Simulation summary

| Crystal | Symmetry | Theory | Density of states within about 0.4 eV of the Fermi level [states/eV per atom] |
|---|---|---|---|
| ZrMo2Se8 | C2/m | rVV10 | 0.615 |
| In2BiO2 (indium bismuth oxide) | No. 69 | OFR2 | 0.309 |